First-principles data

GGA-PBE run on N2NbTa in P-6m2, no. 187, +3% (11-20) biaxial strain, out-of-plane dimension fixed finished: density of states within about 0.2 eV of the Fermi energy = 0.201 states/eV per atom, average band velocity magnitude at EF = 3.759 10⁵ m/s, ΔE vs. the undeformed cell = 43.44 meV/atom, average of the two in-plane principal stresses (tension taken as positive) = 20.19 GPa
revTPSS run on Al5CuNi2Ru2 in P2/m, no. 10, uniaxial strain ε = +2.4% along [001] finished: density of states within about 0.2 eV of the Fermi energy = 0.330 states/eV per atom
r²SCAN run on NbO6RuSr2 in P4/mmm, no. 123 finished: density of states within about 0.2 eV of the Fermi energy = 0.142 states/eV per atom, spin polarisation of the electronic states near the Fermi level = -89.06 %, maximum local spin moment = 0.785 Bohr magnetons
rev-vdW-DF2 run on Pt3Se4S2 in R3 (remark: doubtful) finished: density of states within about 0.2 eV of the Fermi energy = 0.160 states/eV per atom
r²SCAN run on AuCu2Ti in F-43m, no. 216 finished: density of states within about 0.2 eV of the Fermi energy = 0.804 states/eV per atom, average band velocity magnitude at EF = 3.347 10⁵ m/s
BLYP run on BaAl4 in I4/mmm, +1.5% uniaxial strain along [001], other dimensions held finished: density of states within about 0.2 eV of the Fermi energy = 0.280 states/eV per atom, ΔE vs. the undeformed cell = 1.644 meV/atom, longitudinal stress in uniaxial tension (+) or compression (−) = 1.327 GPa
revPBE run on C2GePb3 in I-4m2, no. 119 finished: density of states within about 0.2 eV of the Fermi energy = 0.254 states/eV per atom
GGA-PBE run on W4FeNiB4 in C2/m finished: density of states within about 0.2 eV of the Fermi energy = 0.386 states/eV per atom
GGA-PBE run on Y2CoNiO6 in P4mm, on the lattice of Bi2CoNiO6 finished: density of states within about 0.2 eV of the Fermi energy = 0.373 states/eV per atom, spin polarisation of the electronic states near the Fermi level = -47.86 %, maximum local spin moment = 0.793 Bohr magnetons
GGA-PBE run on alpha-Zr in P63/mmc, -1.5% biaxial strain in the (10-10) plane finished: density of states within about 0.2 eV of the Fermi energy = 1.028 states/eV per atom, ΔE vs. the undeformed cell = 5.340 meV/atom, average of the two in-plane principal stresses (tension taken as positive) = -2.172 GPa
GGA-PBE run on C3Hf2Zr in P-3m1, no. 164 finished: density of states within about 0.2 eV of the Fermi energy = 0.142 states/eV per atom
LDA run on ZrNb2N3 in I4/mmm, on the lattice of TiNb2N3 finished: density of states within about 0.2 eV of the Fermi energy = 0.401 states/eV per atom
LDA run on SnGe in P3m1 (remark: doubtful) finished: density of states within about 0.2 eV of the Fermi energy = 0.151 states/eV per atom
LAK run on CoInNi in P3m1, no. 156, +3% (0001) biaxial strain, out-of-plane dimension fixed finished: density of states within about 0.2 eV of the Fermi energy = 0.518 states/eV per atom, spin polarisation of the electronic states near the Fermi level = -37.68 %, maximum local spin moment = 1.711 Bohr magnetons
GGA-PBEsol run on HfSi4TaV2 in Pmmm, no. 47, under 4 GPa pressure finished: density of states within about 0.2 eV of the Fermi energy = 0.639 states/eV per atom
r²SCAN run on CuMnNi5Pt in Pmmm, no. 47 finished: density of states within about 0.2 eV of the Fermi energy = 0.829 states/eV per atom, spin polarisation of the electronic states near the Fermi level = -60.54 %, maximum local spin moment = 3.687 Bohr magnetons